Q: What does r2SCAN+rVV10 give for the reaction Si-C + HCl → Si-Cl + H-C of one molecule with one Si-C bond in hydrogenated amorphous silicon carbon nitride (SiCN:H) with 39 at.% H (model composition Si36N22C28H54) (at one 1.85 Å bond picked as typical, with the attacked Si bonded to 1 H, 1 N and 2 C, and the leaving C to 1 H and 3 Si at angles of 106°, 110° and 116° to the bond, with the molecule beside it, before it reacts) (remark: the glass is a bond-switching model)?
A: The partial charge of the attacked silicon from Bader analysis is 2.83 e, the QTAIM charge of the leaving C atom is -2.14 e, the AIM charge on the chlorine atom from the reactant molecule is -0.36 e and the Bader charge on the transferred H atom is 0.31 e.